a parallel bilayer of BN midway between Ab Bc and Ab Ca stacking (biaxial strain of +2%, stacking sequence read from the bottom up, capital letters denote anions) was studied in optB86b-vdW (remark: not checked against measurements; sensitive to the choice of valence shells), where its energy relative to Ab Bc stacking equals 4.84 meV per unit cell and its van der Waals gap (distance between facing atomic planes) equals 3.308 Å.
Within r2SCAN on HSE06 geometries, W at the Ti position in rutile TiO2 [P42/mnm] (charge +1, spin 1/2, about D2h symmetry, nucleus: O with 3 Ti at 1.94 to 1.99 Å, 3.49 Å from the atom with the most spin, mean of 4 alike) is found to have a ¹⁷O quadrupolar coupling constant C_Q of 1.30 MHz and a Voronoi spin population of the atom of -0.001 electrons.